DFT results

| compound | case | method | remark | result |
|---|---|---|---|---|
| unsupported 8-cation-layer (011) slab cleaved from ferroelectric o-ZrO2 (Pca21) | polar axis along c, 4 H2O adsorbed on each surface and 1 H⁺ transferred from the positive to the negative surface per 38 Å² cell | one-shot HSE06 on r2SCAN+rVV10 orbitals and geometries | not checked against measurements; rough, as the bare film leaves this phase | cumulative H2O adsorption energy per cell on the initially bare film (negative if energetically favoured) -6.748 eV |
| a free-standing (110) film of 4 cation layers cut from tetragonal (P42/nmc) HfO2 | indexed on a 3.6 × 3.6 × 5.2 Å cell, with 2 H2O taken up on each face per 26 Å² cell | r2SCAN on r2SCAN+rVV10 geometries | the same calculation in r2SCAN+rVV10 missed its lab check; the bare film was held to its symmetry | E_ads per H2O on the clean slab (negative if exothermic) -2.047 eV |
| unsupported 6-cation-layer (001) slab cleaved from ferroelectric o-Hf0.5Zr0.5O2 (Pca21) | polar axis: c, cation order: alternating Hf/Zr planes, HF uptake per face: 1 per 26 Å² cell, face labels: by as-cut polarization | PBEsol on r2SCAN+rVV10 geometries | not checked against measurements; the film left that phase as it relaxed, and what it became depends on the search; rough, as the bare film leaves this phase | E_ads per HF on the clean slab (negative if exothermic) -1.969 eV |